First-principles data

Sc2BaTe4 (space group Pnma) was studied in a fit to the RPA's screening (on r²SCAN's bands), where its screening parameter equals 1.19 Å⁻¹.